## PbSi3Ge4 in P-4m2
GFN1-xTB (tight binding) results
density of states N(E) averaged over approximately E$_F$ ± 0.4 eV: 0.113 states/eV per atom

## PtNiGe2 in Pmn21, (100) surface, 7.2 Å film
WC results
density of states N(E) averaged over approximately E$_F$ ± 0.4 eV: 0.503 states/eV per atom

## MoSiC$_2$ in P6$_3$mc, hexagonal, neutral C-on-Si antisite defect, 32-atom cell
r2SCAN results
density of states N(E) averaged over approximately E$_F$ ± 0.4 eV: 0.491 states/eV per atom

## NbW$_3$Se$_4$Te$_4$ in Pm, monoclinic
PBE+D3(BJ) results
remark: doubtful
density of states N(E) averaged over approximately E$_F$ ± 0.4 eV: 0.315 states/eV per atom

## Hf$_2$CSn MAX phase, neutral Sn vacancy, 32-atom cell
PBEsol results
density of states N(E) averaged over approximately E$_F$ ± 0.4 eV: 0.388 states/eV per atom

## AgTaS$_3$ in Cmcm, orthorhombic, neutral Ta-on-Ag antisite defect, 30-atom cell
PBEsol results
density of states N(E) averaged over approximately E$_F$ ± 0.4 eV: 0.264 states/eV per atom

## 1T'-MoTe$_2$, substitutional Sb on the Te site (site 3 of 4), 1 in 16
r2SCAN results
density of states N(E) averaged over approximately E$_F$ ± 0.4 eV: 0.315 states/eV per atom

## 1T-TiS$_2$ in P$\bar{3}$m1, trigonal, neutral interstitial S, under +1.5% of biaxial strain in the (0001) plane, 27-atom cell
GFN1-xTB (tight binding) results
remark: doubtful: the average over energy may be far from the value at the Fermi level itself, and can even change the other way
density of states N(E) averaged over approximately E$_F$ ± 0.4 eV: 0.611 states/eV per atom

## CoAl in R$\bar{3}$m, rhombohedral
PBEsol results
remark: doubtful
density of states N(E) averaged over approximately E$_F$ ± 0.4 eV: 0.451 states/eV per atom

## CSi3 in R3m, neutral Si vacancy (next to 4 Si), 28-atom cell
optB86b-vdW results
remark: doubtful
density of states N(E) averaged over approximately E$_F$ ± 0.4 eV: 0.167 states/eV per atom

## TiW$_2$TaSi$_4$ in Pmm2, orthorhombic
r2SCAN results
density of states N(E) averaged over approximately E$_F$ ± 0.4 eV: 0.439 states/eV per atom

## Si-II, Pb at a substitutional site, 1 in 32
PBEsol results
density of states N(E) averaged over approximately E$_F$ ± 0.4 eV: 0.354 states/eV per atom

## Hf$_2$Mo$_2$C$_3$ in R3m, rhombohedral, substitutional Nb on the Mo site (3-fold site), 1 in 8
PBEsol results
density of states N(E) averaged over approximately E$_F$ ± 0.4 eV: 0.446 states/eV per atom

## Sn$_2$Te$_2$SSe in Cm, monoclinic
RPBE+D3+SOC results
density of states N(E) averaged over approximately E$_F$ ± 0.4 eV: 0.371 states/eV per atom

## MgNi$_4$S$_8$ in R$\bar{3}$m, rhombohedral, substitutional Sn on the Ni site (site 2 of 2), 1 in 8
r2SCAN results
remark: doubtful
density of states N(E) averaged over approximately E$_F$ ± 0.4 eV: 0.324 states/eV per atom
spin polarisation near the Fermi level: 62.23 %

## Ba$_2$TiTaO$_6$ in P4/mmm, tetragonal
BLYP results
density of states N(E) averaged over approximately E$_F$ ± 0.4 eV: 0.216 states/eV per atom

## Li$_2$Ag$_4$SnGe in R$\bar{3}$m, rhombohedral, neutral Ge-on-Li antisite defect, 32-atom cell
PBEsol results
remark: doubtful
density of states N(E) averaged over approximately E$_F$ ± 0.4 eV: 0.262 states/eV per atom

## Ir$_2$P in Fm$\bar{3}$m, cubic
MS2 results
density of states N(E) averaged over approximately E$_F$ ± 0.4 eV: 0.343 states/eV per atom

## Ba2NbTiO6 in P4/mmm, La substituting for Ba, 25% La
PBEsol results
density of states N(E) averaged over approximately E$_F$ ± 0.4 eV: 0.272 states/eV per atom

## Rh$_4$SbAs in R$\bar{3}$m, rhombohedral, substitutional P on the As site, 25% P
PBEsol results
density of states N(E) averaged over approximately E$_F$ ± 0.4 eV: 0.419 states/eV per atom

## Rh$_3$Te$_2$ in Cmcm, orthorhombic
PBE results
density of states N(E) averaged over approximately E$_F$ ± 0.4 eV: 0.638 states/eV per atom

## Ba2NaOsO6 in Fm-3m, Rb substituting for Ba, 1 in 8
r2SCAN results
remark: doubtful
density of states N(E) averaged over approximately E$_F$ ± 0.4 eV: 0.302 states/eV per atom
spin polarisation near the Fermi level: 70.25 %
cell spin magnetic moment: 2.907 Bohr magnetons

## B2 MgSc
r2SCAN+D3(BJ)-ATM results
density of states N(E) averaged over approximately E$_F$ ± 0.4 eV: 0.996 states/eV per atom

## TiC in R$\bar{3}$m, rhombohedral, neutral Ti vacancy, under +3% of biaxial strain in the (111) plane, 32-atom cell
r2SCAN results
density of states N(E) averaged over approximately E$_F$ ± 0.4 eV: 0.227 states/eV per atom